Calculated properties

When a (100) slab of GaNbZn (P4/nmm) (9.2 Å film) is calculated with GGA-PBEsol, the work function is 4.4 eV. When Ta4NbFe (C2/m) is calculated with GGA-PBEsol, the bulk modulus is 215 GPa.